Computed values

Q: What does HSE06 on r2SCAN geometries give for an O atom (bonded to 4 In; 2.72 Å from the defect) at an O vacancy holding one H (charge -1; as H on metal; the missing O was bonded to 3 In and 1 Zn; nearest metals Zn at 1.6 Å, In at 2.1 Å, In at 2.2 Å, In at 3.6 Å and In at 3.7 Å) in a-In–Ga–Zn–O with cation ratio In:Ga:Zn = 4:1:1 (remark: such values missed their lab check; a learned potential made the glass; it may ionize in a larger cell; metals trap two of the electrons, and in HSE06 such forms are almost never as stable as charge +1; includes a lasting rearrangement of the glass)?
A: The electric quadrupole coupling constant C_Q of the O-17 nucleus is 1.86 MHz.

Q: What does ωB97M-V/SMD//B3LYP-D4 with no outer waters give for the Ir(OH)5(H2O)²⁻ ion in water solution (octahedral, S = 0)?
A: The IAO charge on Ir is 1.28 e, the mean q_IAO per OH ligand is -0.69 e, the IAO fragment charge of coordinated H2O is 0.15 e and the IAO charge on the most positive H is 0.426 e.

Task: estimate the RPBE//r2SCAN+rVV10 result for the etch step *MoOCl2 + *Cl → MoOCl3(g) (the Mo is an adatom, and takes Cl from the terrace) on Mo(110) with 5.4 Cl per nm² on its terrace (1.12 nm² cell) (remark: not checked against measurements).
Answer: reaction energy to the most stable adsorbed product state found -0.02 eV

Q: What does PBEsol give for an O vacancy in a stack of monoclinic HfO2(010) between W(110) electrodes (1.7 Å from the electrode's outer plane at interface 1, at a site bonded to 1 Hf + 2 W, 9.4×10¹³ per cm²) (remark: one site in one model; only its sign was checked against measurements)?
A: The Δφbn (positive if EWF rises) is 0.01 eV.

Q: What does r²SCAN give for an O atom (bonded to 1 Ga and 3 Zn; 2.67 Å from the defect) at interstitial H (charge +1; as a hydroxyl; nearest metals Zn at 2.5 Å, Zn at 2.5 Å, In at 2.7 Å, Ga at 3.0 Å and Ga at 3.0 Å) in amorphous phase of InGaZnO4 (270 K/ps quench) (remark: not checked against measurements; a learned potential made the glass; without the cell's charged background, about 0.2 eV higher per unit of positive charge; with the core hole its sign may differ)?
A: The initial-state O 1s binding energy relative to the average for oxygen in the defect-free film is 0.25 eV and the ΔEB(O 1s, initial state) with respect to the same site in the defect-free cell is 0.15 eV.

Task: estimate the r2SCAN+rVV10//rev-vdW-DF2 result for the reaction WBr5* + AlH3* → AlH3Br* + WBr4* on W(110) (remark: this method puts whole depositions too far uphill).
Answer: surface reaction energy ΔE, each adsorbate in its own cell -0.98 eV

Task: estimate the rev-vdW-DF2 result for an adlayer of dmbd on Ru(0001) (1.02 nm² cell, dmbd: 2,3-dimethylbutadiene) (remark: not checked against measurements).
Answer: mean adsorption energy per adsorbate at 1.0 per nm² (negative values mean binding) -2.54 eV, mean adsorption energy per adsorbate at 2.0 per nm² (negative values mean binding) -2.29 eV and mean adsorption energy per adsorbate at 2.9 per nm² (negative values mean binding) -1.94 eV

Q: What does PBEsol ΔSCF on r2SCAN+rVV10 geometries give for a surface Ti atom (bonded to 8 Si, and to O of the adsorbate; level with the adsorbate-free surface's top heavy atom; one of 2 alike) beside intact adsorbed acetylacetone (enol) on clean C54 TiSi2(001) surface (at a coverage of 0.64/nm²) (remark: its lab check passed, but had no case like this; the thin slab distorts; the surface is metastable, as it has a lower form; its calibration, in a metal, may not carry over)?
A: The BE(Ti 2p3/2) relative to the Fermi edge with single-line experimental calibration is 454.01 eV.

Q: What does ωB97M-V//ωB97X-D3(BJ) give for the gas-phase dissociative electron attachment e⁻ + SiFClBrI → SiClBrI⁻ + F (remark: not checked against measurements)?
A: The thermochemical threshold Eth(0 K) is 3.19 eV.

Q: What does PBEsol on r2SCAN geometries give for an added In atom in a-SiO2 (defect charge +2, EF at mid-gap, mean over cells (lowest-energy site in each)) (remark: not checked against measurements; a learned potential made the glass)?
A: The solution energy with bulk indium as the reference state is 3.76 eV and the solution energy relative to a free In atom is 1.04 eV.

Q: What does transition-state theory on HSE06-D3(BJ)//r2SCAN+rVV10 give for the reaction O-H* + Hf(NEtMe)4 → O-Hf(NEtMe)3* + HNEtMe (first ligand exchange) on m-HfO2(-111) surface with mixed hydroxylation, 2.3 bridging and 2.3 terminal OH per nm² (1.31 nm² surface cell) (remark: r2SCAN+rVV10 missed its lab check on barriers; a lower path may exist)?
A: The log10 of the rate coefficient in s⁻¹ for crossing the barrier out of the adsorbed state at 100 °C is 11.3, the log10 of the rate coefficient in s⁻¹ for crossing the barrier out of the adsorbed state at 200 °C is 11.6, the log10 of the rate coefficient in s⁻¹ for crossing the barrier out of the adsorbed state at 300 °C is 11.8 and the log10 of the rate coefficient in s⁻¹ for crossing the barrier out of the adsorbed state at 400 °C is 11.9.

Task: estimate the r²SCAN result for a Zn atom (bonded to 4 O; 2.89 Å from the defect) at an O vacancy (charge +2; the missing O was bonded to 1 In and 3 Zn; nearest metals Zn at 1.8 Å, Zn at 2.4 Å, Zn at 2.5 Å, Zn at 2.9 Å and In at 3.2 Å) in a-In–Ga–Zn–O with cation ratio In:Ga:Zn = 5:1:6 (remark: not checked against measurements; a learned potential made the glass; without the cell's charged background, about 0.2 eV higher per unit of positive charge; with the core hole its sign may differ).
Answer: initial-state Zn 1s binding energy relative to the average for zinc in the defect-free film 0.19 eV and ΔEB(Zn 1s, initial state) with respect to the same site in the defect-free cell 0.19 eV

Task: estimate the r2SCAN-D4//ωB97X-D3(BJ) result for the gas-phase dissociative ionization e⁻ + TiCpCl2 → TiCpCl + Cl⁺ + 2 e⁻ (remark: not checked against measurements).
Answer: thermochemical threshold Eth(0 K) 17.62 eV

Task: estimate the LAK on r2SCAN geometries result for an In atom (bonded to 5 O and 1 H; to 5 O without the defect; 2.25 Å from the defect) at an O vacancy holding one H (charge +1; as H on metal; the missing O was bonded to 4 In; nearest metals In at 1.8 Å, In at 2.6 Å, In at 2.6 Å, In at 3.6 Å and In at 3.6 Å) in amorphous In2O3 (remark: such values missed their lab check, which had only other elements; a learned potential made the glass; includes a lasting rearrangement of the glass).
Answer: quadrupole coupling constant C_Q of ¹¹⁵In -328 MHz

Task: estimate the PBEsol result for ferroelectric orthorhombic (Pca2_1) Hf0.25Zr0.75O2 with 1.56% uncompensated oxygen vacancies (per O site) (zero stress, one Zr24Hf8O63 SQS supercell, best unconstrained minimum-energy path found for switching 32 f.u.) (remark: not checked against measurements; a path that begins at a vacancy wasn't tried).
Answer: ferroelectric switching energy barrier 48.0 meV per formula unit

Task: estimate the PBEsol result for phosphorus atoms randomly occupying cobalt lattice sites in Co (space group P63/mmc) (concentration of 6.2 per 100 lattice sites, magnetic moments initialized parallel).
Answer: RMS atomic displacement from lattice sites 0.07 Å and largest principal strain against the perfect crystal at equal volume (in any cell, uncertain by up to 2 points) 0.5 %

Q: What does RPBE give for nickeline (NiAs) (remark: not checked against measurements; the lattice has imaginary phonons at 295 K in one or more functionals)?
A: The ρ₀λ product along a (constant mean free path approximation) is 8.39 ×10⁻¹⁶ Ω m², the ρ₀λ product along c (constant mean free path approximation) is 7.92 ×10⁻¹⁶ Ω m² and the directionally averaged resistivity–mean free path product, constant-λ approximation is 8.23 ×10⁻¹⁶ Ω m².

Task: estimate the r2SCAN + Boltzmann transport with electron-phonon scattering result for Li2PdIn (space group F-43m) (remark: this method missed its lab check on Hall coefficients for a constant mean free path).
Answer: normal Hall coefficient at 295 K (low field, negative for n-type conduction) 1.02 ×10⁻¹⁰ m³/C and lattice-scattering-limited Hall mobility at 295 K 12 cm²/Vs

Task: estimate the ωB97X-D3(BJ) result for the transition state of the gas-phase reaction Hf(CH3)2Cp2 + SiF(OH)(OSiH3)2 → Hf(OSiF(OSiH3)2)(CH3)Cp2 + CH4 (singlet path; second reactant: a molecular model of a silanol beside a fluoride; surface modeled: silica).
Answer: r_Hf–C (breaking bond) 2.49 Å, Mayer bond order of the breaking Hf–C bond 0.76, r_H–O (breaking bond) 1.04 Å, Mayer bond order of the breaking H–O bond 0.62, interatomic distance R(Hf-O) of the incipient bond 2.34 Å and Mayer bond order of the forming Hf-O bond 0.33

Task: estimate the HSE06 result for O vacancy with added F near the amorphous SiO2/amorphous InGaZnO4 interface (6.3 Å into the a-InGaZnO4 from interface 2) (remark: one site in one model; an unsure charge correction; a lower structure may be missing; not checked against measurements).
Answer: binding energy of F relative to interstitial F at 5.1 Å into the amorphous InGaZnO4, positive for bound, EF at the a-InGaZnO4 VBM -1.42 eV, binding energy relative to interstitial F 5.1 Å into amorphous InGaZnO4, bound positive, midgap Fermi level of amorphous InGaZnO4 1.21 eV and E_bind (> 0 if bound) relative to interstitial F 5.1 Å into amorphous InGaZnO4, EF at CBM (a-InGaZnO4) 1.61 eV

Task: estimate the ωB97M-V/SMD//B3LYP-D4 result for the aqueous reaction in which the HO2⁻ anion oxidizes the germanium–silicon bond of the SiGe model cluster GeH(GeH3)(SiH3)-SiH3 (reactants plus 3 explicit H2O, etchant conc. 1 M, multistep oxidative route) (remark: this method missed its lab check; ωB97M-V's barriers for Ge and SiGe are far above those from measured etch rates).
Answer: ΔE‡_elec(gas) contribution to ΔG‡ (25 °C) -115.3 kJ mol⁻¹, continuum solvation contribution to ΔG‡ at 25 °C 100.5 kJ mol⁻¹, zero-point correction to the Gibbs free energy barrier at 25 °C 5.2 kJ mol⁻¹, thermal enthalpy term in the activation free energy at 25 °C 0.9 kJ mol⁻¹ and ΔG‡ − ΔH‡ at 25 °C (entropic term, −TΔS‡) 51.3 kJ mol⁻¹

Task: estimate the r2SCAN-D4//ωB97X-D3(BJ) result for the gas-phase dissociative ionization e⁻ + HfF(OH)3 → HfF(OH)2⁺ + OH + 2 e⁻ (remark: not checked against measurements).
Answer: thermochemical threshold Eth(0 K) 12.49 eV

Task: estimate the r2SCAN+rVV10//rev-vdW-DF2 result for the H-transfer step from adsorbed CH3N(CH2)CH3 to the Cu(111) surface, CH3N(CH2)CH3* → CH3N(CH)CH3* + H* (remark: the same calculation in rev-vdW-DF2 missed its lab check).
Answer: activation energy (Ea) relative to the adsorbed reactant state 1.00 eV

Task: estimate the r2SCAN+rVV10//rev-vdW-DF2 result for surface-bound SiF3 on silicon-terminated tetragonal WSi2(112) (remark: the same calculation in rev-vdW-DF2 missed its lab check).
Answer: reaction energy to form it from the gases HF, SiH4 and H2 -4.99 eV

Q: What does r2SCAN ΔSCF on r2SCAN+rVV10 geometries give for an Al atom (bonded to C and 2 Cl, and to O of the surface) of intact adsorbed AlMeCl2 on α-cristobalite SiO2(101) surface with 4.9 single silanol groups per nm² (at a coverage of 0.61/nm²) (remark: not checked against measurements)?
A: The core-level Al 2p3/2 binding-energy shift (relative to Al bonded to C and 2 Cl in gaseous AlMeCl2) is -1.32 eV, the initial-state part of the Al 2p3/2 shift (relative to Al bonded to C and 2 Cl in gaseous AlMeCl2) is -0.59 eV and the final-state (screening) part of the Al 2p3/2 shift (relative to Al bonded to C and 2 Cl in gaseous AlMeCl2) is -0.73 eV.

Q: What does r²SCAN give for a Ga atom (bonded to 4 O; 2.99 Å from the defect) at interstitial H (charge +1; as a hydroxyl; nearest metals Ga at 2.4 Å, Ga at 2.4 Å, Zn at 2.4 Å, Ga at 2.7 Å and Zn at 2.9 Å) in amorphous In-Ga-Zn oxide (In:Ga:Zn = 1:2:1) (remark: not checked against measurements; a learned potential made the glass; without the cell's charged background, about 0.2 eV higher per unit of positive charge; with the core hole its sign may differ)?
A: The initial-state Ga 1s binding energy relative to the average for gallium in the defect-free film is 0.13 eV and the ΔEB(Ga 1s, initial state) with respect to the same site in the defect-free cell is 0.04 eV.

Task: estimate the r²SCAN result for the Cu_Nb defect in NbN (space group P-6m2) (rich limits from the elemental reference phases or the onset of spontaneous vacancy formation, neglecting secondary compound phases) (remark: not checked against measurements).
Answer: Cu impurity formation energy in the Nb-rich limit, referenced to bulk Cu 4.15 eV and Cu impurity formation energy in the N-rich limit, referenced to bulk Cu 1.49 eV

Task: estimate the scalar-relativistic r2SCAN result for a pair of neutral Be and Ti atoms in vacuum (ΔE = E_pair − ΣE_atom, lowest electronic state identified) (remark: not checked against measurements).
Answer: interaction energy at a separation of 0.07 Å 11168.7 eV, interaction energy at a separation of 0.1 Å 6603.8 eV, interaction energy at a separation of 0.125 Å 4652.7 eV, interaction energy at a separation of 0.15 Å 3450.0 eV, interaction energy at a separation of 0.2 Å 2071.7 eV and interaction energy at a separation of 0.25 Å 1321.5 eV

Q: What does r2SCAN-D4//ωB97X-D3(BJ) give for the gas-phase dissociation RhCp(PMe3) → Rh(PMe3) + Cp (remark: not checked against measurements; a ground state's spin is unsure)?
A: The bond dissociation energy at 0 K is 3.06 eV.

Q: What does PBEsol give for the Σ15 (5-12)[11-2] symmetric tilt grain boundary in bcc Fe (remark: the same calculation in r2SCAN missed its lab check; the boundary has opposed moments)?
A: The grain-boundary energy, γGB is 2.060 J m-2.

Task: estimate the ωB97M-V/C-PCM//B3LYP-D4 result for the aqueous cleavage of the Al-Sb bond of Al(OH)2(H2O)-SbH2 (a cluster model of AlSb) by OH⁻ (3 further explicit waters, etchant at 1 mol/L, hydrolysis) (remark: this method missed its lab check; the metal has fewer neighbors than in many solids, so may react far more easily than its film; the metal may hold too few waters; ωB97M-V's barriers on metals are below measured ones).
Answer: Δ‡G at 25 °C (greatest increase from the reactants or any preceding local minimum) 11.8 kJ mol⁻¹ and log10 k (Eyring, per bond, k in s⁻¹, 25 °C, 1 M etchant) 10.7

Task: estimate the RPBE//rev-vdW-DF2 result for NO/Ir(111) (surface cell area 1.03 nm²) (remark: lies above a mixture of thinner and denser layers in rev-vdW-DF2).
Answer: mean adsorption energy per adsorbate at 12.6 per nm² (negative values mean binding) -1.14 eV and mean adsorption energy per adsorbate at 13.6 per nm² (negative values mean binding) -1.00 eV